Calculated properties

Calculations on the BiYO₃/Sr₀.₅Pb₀.₅HfO₃ interface on a (001) Sr₀.₅Pb₀.₅HfO₃ substrate with a dielectric-dependent hybrid + SOC (remark: this method failed a lab check: barrier for electrons) yield a CBM of Sr₀.₅Pb₀.₅HfO₃ relative to BiYO₃ of 0.437 eV.
With r2SCAN+rVV10 with HSE06 band edges, we obtain for CaMg₂Bi₂(0001) [P3̄m1] covered by ScTe(101̄0) [P6₃/mmc] (remark: this method failed a lab check: a barrier's change between two metals on one substrate) an n-type Schottky barrier height of 0.648 eV.
With a dielectric-dependent hybrid + SOC, we obtain for the BaSn₀.₂₅Ti₀.₇₅O₃/K₀.₅Na₀.₅TaO₃ interface on a (001) K₀.₅Na₀.₅TaO₃ substrate a VBM of BaSn₀.₂₅Ti₀.₇₅O₃ relative to K₀.₅Na₀.₅TaO₃ of 0.123 eV, a calculated bandgap of BaSn₀.₂₅Ti₀.₇₅O₃ of 3.54 eV and a calculated bandgap of K₀.₅Na₀.₅TaO₃ of 3.95 eV.
Calculations on LiCl(100) [Fm3̄m] deposited on CuBS₂(101) [I4̄2d] with r2SCAN+rVV10 with HSE06 band edges yield a VBM of LiCl relative to CuBS₂ of -3.71 eV and a CBM of LiCl relative to CuBS₂ of 1.45 eV.
With HSE06 + SOC, we obtain for the InAs/In₀.₅Al₀.₁₈₇₅Ga₀.₃₁₂₅As₀.₈₁₂₅Sb₀.₁₈₇₅ interface on a (001) InAs substrate a CBM of In₀.₅Al₀.₁₈₇₅Ga₀.₃₁₂₅As₀.₈₁₂₅Sb₀.₁₈₇₅ relative to InAs of 0.332 eV, a VBM of InAs relative to In₀.₅Al₀.₁₈₇₅Ga₀.₃₁₂₅As₀.₈₁₂₅Sb₀.₁₈₇₅ of -0.158 eV, a calculated bandgap of InAs of 0.300 eV and a calculated bandgap of In₀.₅Al₀.₁₈₇₅Ga₀.₃₁₂₅As₀.₈₁₂₅Sb₀.₁₈₇₅ of 0.473 eV.
With HSE06 + SOC, we obtain for the In₀.₁₂₅Ga₀.₈₇₅N/In₀.₁₂₅Al₀.₁₂₅Ga₀.₇₅N interface on a (0001) GaN substrate (remark: this method failed a lab check: barrier for holes) a VBM of In₀.₁₂₅Ga₀.₈₇₅N relative to In₀.₁₂₅Al₀.₁₂₅Ga₀.₇₅N of 0.0384 eV.
Calculations on I41/amd Sn(110) on Cmcm V2B3(111), fit 2 with r2SCAN+rVV10 yield an interface separation energy of 2.00 J m-2, a minimum interfacial distance of 2.46 Å and a CPD of -0.264 eV.
With r2SCAN+rVV10, we obtain for P41212 MgAs4(100) on I4/mmm Sr3Ti2O7(001), fit 2 an interface separation energy of 0.512 J m-2, a minimum interfacial distance of 1.90 Å and an interface dipole of 1.39 eV.
With r2SCAN+rVV10, we obtain for TbHg(111) [Pm3̄m] on Se(101̄0) [P3₁21] a minimum interfacial distance of 2.81 Å and an interface dipole of -1.71 eV.
Calculations on Si(110) [Fd3̄m] on KNdTe₂(101̄4) [R3̄m] with r2SCAN+rVV10 yield an interface separation energy of 0.679 J m-2, a minimum interfacial distance of 2.58 Å and an interface dipole of 0.977 eV.
With r2SCAN+rVV10 with HSE06 band edges, we obtain for BaTe(100) [Fm3̄m] deposited on SrO(100) [Fm3̄m] a VBM of BaTe relative to SrO of 1.58 eV and a CBM of BaTe relative to SrO of -1.15 eV.
Calculations on HfTe₃(001) [P2₁/m] on As₂Te₃(201) [C2/m] with r2SCAN+rVV10 yield a minimum interfacial distance of 3.50 Å and an interface dipole of 0.201 eV.
With r2SCAN+rVV10, we obtain for ZnSnO₃(112̄0) [R3c] on GdGaO₃(001) [Pnma] an interface separation energy of 3.31 J m-2, a minimum interfacial distance of 1.95 Å and an interface dipole of 0.989 eV.
Calculations on P-3m1 CaZn2P2(0001) on F-43m CdS(111)A with r2SCAN+rVV10 with HSE06 band edges yield a VBM of CaZn₂P₂ relative to CdS of 1.52 eV and a CBM of CaZn₂P₂ relative to CdS of 0.909 eV.
Calculations on PbSe(100) [Fm3̄m] deposited on SnF₃(100) [Fm3̄m] with r2SCAN+rVV10 with HSE06 band edges yield a VBM of PbSe relative to SnF₃ of 3.49 eV and a CBM of PbSe relative to SnF₃ of -0.175 eV.
Calculations on monolayer MoS2 on ZrN(100) with r2SCAN+rVV10 yield a work of separation without relaxation of 1.23 J m-2, a height of the monolayer above the substrate surface of 2.85 Å, a work function Φ of the contact of 2.21 eV and a vacuum level shift on adding the 2D layer of 2.25 eV.
With r2SCAN+rVV10, we obtain for R-3m KDyS2(0001) on P-3m1 CaZn2As2(0001) an interface separation energy of 0.336 J m-2, a minimum interfacial distance of 3.33 Å and an interface dipole of -1.71 eV.
Calculations on Al0.375Ga0.625As/Al0.0625Ga0.9375As on GaAs(001) with HSE06 + SOC yield a CBM of Al₀.₀₆₂₅Ga₀.₉₃₇₅As relative to Al₀.₃₇₅Ga₀.₆₂₅As of -0.259 eV, a VBM of Al₀.₃₇₅Ga₀.₆₂₅As relative to Al₀.₀₆₂₅Ga₀.₉₃₇₅As of -0.180 eV, a calculated bandgap of Al₀.₃₇₅Ga₀.₆₂₅As of 1.81 eV and a calculated bandgap of Al₀.₀₆₂₅Ga₀.₉₃₇₅As of 1.37 eV.
Calculations on Li(110) [Im3̄m] on Ta₂N(112̄1̄) [P3̄1m], coincidence cell 2 with r2SCAN+rVV10 yield an interface separation energy of 2.30 J m-2, a minimum interfacial distance of 1.98 Å and a CPD of -0.880 eV.
With HSE06 with r2SCAN's spin-orbit shift, we obtain for a MoSi₂N₄/PtS₂ van der Waals heterostructure a calculated bandgap of PtS₂ of 2.62 eV and a calculated bandgap of MoSi₂N₄ of 2.40 eV.
With r2SCAN+rVV10 with HSE06 band edges, we obtain for BiCuS₂(001) [Pnma] covered by Ta₂AlC(0001) [P6₃/mmc] (remark: this method failed a lab check: a barrier's change between two metals on one substrate) an n-type Schottky barrier height of 0.135 eV and a p-type Schottky barrier height of 1.07 eV.
Calculations on a-SiO₂/(Ti,Ba)Ox/a-HfO₂ (Ti:Ba = 75:25 in the interlayer) with DFT (r2SCAN) (remark: a learned potential made the glass) yield a ΔVT of -0.493 V, an added stack thickness Δt of 2.57 Å and an energy difference ΔE per cation relative to the parent oxide crystal of -0.462 eV.
With r2SCAN+rVV10, we obtain for LiH(100) [Fm3̄m] on InP(100) [F4̄3m], coincidence cell 2 an interface separation energy of 0.527 J m-2, a minimum interfacial distance of 2.02 Å and an interface dipole of -1.08 eV.
Calculations on YF₃ (yttrium trifluoride) in P3̄c1, trigonal with DFT (r2SCAN) yield a misfit strain for the best symmetry-preserving match to 4H-SiC(0001) of 9.0 %, a smallest commensurate supercell area on 4H-SiC(0001) with strain ≤ 2% of 156 Å², a lattice mismatch strain on 4H-SiC(0001) (best simple match that preserves symmetry) of 9.0 % and an ε_misfit on 4H-SiC(0001) (best simple lattice match) of 9.0 %.